| compound | space group | method | result |
|---|---|---|---|
| Sr₃ZnAl₃ | C2/m | r2SCAN | average Bader charge of Sr 1.27 e; average Bader charge of Zn -1.37 e; average Bader charge of Al -0.81 e |
| NdCdPO | R-3m | r2SCAN | unsigned quadrupole coupling constant (QCC) of O 1.21 MHz; max. NQR freq. (O) 0.362 MHz |